First-principles data

* Cs₂LiGaP₂ (Ibam): r²SCAN+rVV10 mass density 4.19 g/cm³, decomposition energy ΔEd (compound minus competing phases) -39 meV atom⁻¹, crystal binding energy relative to isolated atoms 2.90 eV atom⁻¹
* MgZr (P4/mmm): r²SCAN mass density 4.27 g/cm³, decomposition energy ΔEd (compound minus competing phases) 98 meV atom⁻¹, crystal binding energy relative to isolated atoms 3.63 eV atom⁻¹, D(EF) 0.69 per eV per atom